Calculated properties

With GGA-PBEsol, we obtain for triclinic Mo2W (P-1, triclinic) (under biaxial strain of +1.5% in the (010) plane) a lowest Γ-point phonon frequency excluding acoustic modes (imaginary reported as negative) of 120.0 1/cm.

Calculations on Lu2Ti2O7 (C2/m) with HSE yield a lowest Γ-point phonon frequency excluding acoustic modes (imaginary reported as negative) of 103.8 1/cm.

Calculations on rhombohedral As3B7P2Sb2 (R3m, rhombohedral) (under biaxial strain of +2.4% in the (11-20) plane) with GGA-PBEsol yield a lowest Γ-point phonon frequency excluding acoustic modes (imaginary reported as negative) of 62.63 1/cm.

Calculations on tetragonal Cs3RbTe2 (P-4m2, tetragonal) with PET-OMAD-S (machine-learned potential) yield a lowest Γ-point phonon frequency excluding acoustic modes (imaginary reported as negative) of 38.08 1/cm.

Calculations on TiNiCu2 (P4/nmm) with EAM (force field) (remark: doubtful: it relaxed to a cell whose proportions differ from the given one's by over 8%) yield a lowest Γ-point phonon frequency excluding acoustic modes (imaginary reported as negative) of 91.85 1/cm.

With PET-MAD-S 1.6 (machine-learned potential), we obtain for Bi2PbSnO6 (R-3) a lowest Γ-point phonon frequency excluding acoustic modes (imaginary reported as negative) of 49.07 1/cm.

Calculations on orthorhombic GeN4SiZr (Imma, orthorhombic) with PET-OMat-S (machine-learned potential) yield a lowest Γ-point phonon frequency excluding acoustic modes (imaginary reported as negative) of -85.31 1/cm.

Calculations on orthorhombic AlIn2Sb3 (Cmc2_1, orthorhombic) with GGA-PBEsol yield a lowest Γ-point phonon frequency excluding acoustic modes (imaginary reported as negative) of 31.93 1/cm, an orientation-averaged phonon thermal conductivity at 300 K of 8.630 W/mK and an average lattice thermal conductivity of the isotopically pure crystal at 300 K of 8.667 W/mK.